## lone Cu adatom on an Zr-doped Cu(100) surface (1/4 of top-layer sites substituted)
RPBE results
remark: the same calculation in r2SCAN+rVV10 missed its lab check on metal adatoms; the adatom is metastable, as it's lower once it enters or rearranges the surface; the adatom is partly embedded, or the surface buckles under it; the added element's arrangement is assumed
adatom adsorption energy, E_ads = E(slab+atom) − E(slab) − E(atom): -3.261 eV

## O_1 on Ru(0001)
r2SCAN+rVV10 results
remark: not checked against measurements
adatom adsorption energy, E_ads = E(slab+atom) − E(slab) − E(atom): -6.004 eV

## a single H adatom on W(110)
GGA-PBEsol results
remark: not checked against measurements
adatom adsorption energy, E_ads = E(slab+atom) − E(slab) − E(atom): -3.219 eV